When AlZn4Zr5 (#123) is calculated with DFT (r2SCAN), the average Bader charge of Zr is 1.03 e, the average Bader charge of Zn is -1.07 e and the average Bader charge of Al is -0.90 e.